monoclinic Ag2La2S5SeSr2 (Cm, monoclinic) / PBEsol+D3(BJ) (remark: doubtful: it includes the strain energy of another functional's geometry) / enthalpy of mixing ΔH_mix from the C2/m end members SrLaAgSe3 and SrLaAgS3: 9.402 meV per atom